TiNb2Cd (P42/mmc) by HISS → theoretical band gap 0.00 eV
CuNi3CaB (P6/mmm) by SevenNet-0 (machine-learned potential) → lowest ω_opt(Γ) (< 0 if imaginary) 73.19 1/cm
tetragonal ZrO2 by r2SCAN → theoretical band gap 4.61 eV; vs experiment: band gap 5.78 eV (tetragonal, direct)
MgMnPbF6 (P312) by PET-OMat-S (machine-learned potential) → atomic volume 15.3 Å³/atom
HgAgSI (Pmma), (001)-plane biaxial strain: +1.6% by r2SCAN → theoretical band gap 1.66 eV
SnPtO4 (Cmmm) by r2SCAN → atomic volume 11.5 Å³/atom
NiPdFeMn (P2/m) by PBEsol+SOC (remark: not the ground state) → D(E) averaged from about 0.2 eV below to about 0.2 eV above E_F 0.843 states/eV per atom, maximum local spin moment 3.346 Bohr magnetons, magnitude of the largest atomic orbital magnetic moment 0.060 Bohr magnetons
Al4NiY2Ge2 (I4/mmm), -3.6% biaxial strain parallel to (110), zero out-of-plane strain by PBEsol (remark: doubtful) → D(E) averaged from about 0.2 eV below to about 0.2 eV above E_F 0.325 states/eV per atom
PbBa3O4 (Amm2) by Hartree-Fock → strong-absorption onset (α = 10 μm⁻¹) 9.571 eV, optical reflectance for 589 nm light 7.427 %, refractive index at 589 nm 1.749, imaginary part of the refractive index at 589 nm 0.000, refractive index at 193 nm 1.890, imaginary part of the refractive index at 193 nm 0.000
NdRh6Ge4 (P-6m2), at 4 GPa by PBEsol → optical reflectance for 589 nm light 52.46 %, refractive index at 589 nm 3.448, imaginary part of the refractive index at 589 nm 3.038, refractive index at 193 nm 1.829, imaginary part of the refractive index at 193 nm 1.997
He (P63/mmc) by r2SCAN+D3(BJ) (remark: doubtful) → atomic volume 14.8 Å³/atom
SnC2N2Se2 (P-1), at 2 GPa by DSH → theoretical direct gap E_g,dir 3.251 eV